First-principles data

crystal; space group; system; theory; remark; result
MgCu₅ (100) surface; C2/m; 3.9 Å thin film; PBEsol; -; electronic density of states near the Fermi level (within about 0.2 eV) 0.325 states/eV per atom
ScAuSi; P-6m2; (11-20) surface, 6.3 Å film; v2-sregTM; -; electronic density of states near the Fermi level (within about 0.2 eV) 0.511 states/eV per atom
La₂PdAl₂ (110) surface; C2/m; 8.4 Å thin film; rev-vdW-DF2; -; electronic density of states near the Fermi level (within about 0.2 eV) 0.811 states/eV per atom
TiCu2; P6/mmm; -; mTASK; -; "electronic density of states near the Fermi level (within about 0.2 eV) 0.568 states/eV per atom; Fermi velocity averaged over the Fermi surface 4.802 10⁵ m/s"
CaNiSi₂; -; thin (11-20)-oriented layer, around 8 Å in thickness, indices relative to the ordered structure's axes; HSE06; -; electronic density of states near the Fermi level (within about 0.2 eV) 0.286 states/eV per atom
IrAl3; P42/mnm; (100) surface, 6.5 Å film; HSE06; -; electronic density of states near the Fermi level (within about 0.2 eV) 0.307 states/eV per atom
Pt₃B₂ (10-10) surface; R-3c; 5.1 Å thin film; r2SCAN+SOC; doubtful; electronic density of states near the Fermi level (within about 0.2 eV) 0.276 states/eV per atom
Nb₄Au (001) surface; C2/m; 5.4 Å thin film; HSE06; -; electronic density of states near the Fermi level (within about 0.2 eV) 0.716 states/eV per atom